| Formula | Space group | Case | Functional | Remark | Rh 3d core-level binding energy shift relative to substitutional Rh on the Hf site in charge state -1 [eV] | Initial-state contribution to the Rh 3d core-level shift relative to substitutional Rh on the Hf site in charge state -1 [eV] | Final-state contribution to the Rh 3d core-level shift relative to Rh on the Hf site in charge state -1 [eV] |
|---|---|---|---|---|---|---|---|
| monoclinic HfO2 | P21/c | interstitial Rh, charge +1, atom: Rh with 4 O at 2.04 Å and 2 Hf at 2.51 Å, part of the defect | r2SCAN ΔSCF | such values missed their lab check, which had only other elements | -1.29 | -1.16 | -0.13 |